tetragonal U2OsC2 in I4/mmm
functional: DFT-LDA
average DOS within approximately ±0.2 eV of the Fermi level: 1.546 states/eV per atom
highest spin magnetic moment among all atomic sites: 0.000 μB

tetragonal YC2, uniaxially strained by -1% along [110]
functional: r²SCAN
theoretical band gap: 0.0 eV
experiment: unstrained YC2 (CaC2 type (C11a), body-centred tetragonal, I4/mmm): band gap 0 eV (a metal, no gap)

Bi2OTe2 in P4/nmm, at 2 GPa
functional: rev-vdW-DF2
volume per atom: 27 Å3/atom

rhombohedral Sr2TeI2 in R-3m
functional: HSE06+D3
theoretical band gap: 3.6 eV

orthorhombic Cu3AsS2Se2 in Fmm2, (100) biaxial strain, ε∥ = +2.4%, ε⊥ = 0
functional: r²SCAN
average DOS within approximately ±0.2 eV of the Fermi level: 0.240 states/eV per atom
avg. in-plane stress (+ = tension): 3.780 GPa

rhombohedral Ti2FeCoSb2 in R3m
functional: BEEF-vdW
average DOS within approximately ±0.2 eV of the Fermi level: 0.878 states/eV per atom
electron spin polarization in an energy window around EF: -61.25 %
highest spin magnetic moment among all atomic sites: 1.132 μB

tetragonal Mn2Zr2CSi2 in I4/mmm
functional: HSE
remark: doubtful
formation energy: -0.5 eV per atom

tetragonal Pb3Cd2S5 in I4/mmm, (100) biaxial strain, ε∥ = +1.5%, ε⊥ = 0
functional: r²SCAN
harmonic mean of the directional hole effective masses: 0.281 m_e
E(ε) − E(0): 4.819 meV/atom
avg. in-plane stress (+ = tension): 2.021 GPa

wurtzite ZnO in P63mc, (10-10) biaxial strain, ε∥ = +2.4%, ε⊥ = 0
functional: SCAN+rVV10
harmonic mean of the directional hole effective masses: 0.539 m_e
E(ε) − E(0): 13.42 meV/atom
avg. in-plane stress (+ = tension): 7.285 GPa
experiment: unstrained ZnO (wurtzite, P63mc): hole mass 0.59 m_e (single value)

orthorhombic Rb4NaI5 in Immm
functional: PET-OMat-S+D3(BJ) (machine-learned potential)
compression modulus: 12 GPa

YAgAl in Pnma
functional: r²SCAN
compression modulus: 81 GPa

AuSb4 in I41/a
functional: GGA-PBEsol
remark: doubtful: it relaxed to a cell whose proportions differ from the given one's by over 8%
volume per atom: 26 Å3/atom